Calculated properties

We ran HSE06 on magnesium substituting for bismuth (Mg_Bi) in Bi5O10N (#14) (site 4e at 0.3 0.56 0.41) (remark: further charges may be stable) and found that its (0/−) CTL above the VBM is 0.68 eV and its (0/−) CTL below the CBM is 3.24 eV.

We ran r2SCAN with HSE06 band edges on a native silver interstitial (Ag_i) in fischesserite (AuAg3Se2) and found that its (+/0) CTL above the VBM is 0.88 eV and its (+/0) CTL below the CBM is 0.01 eV.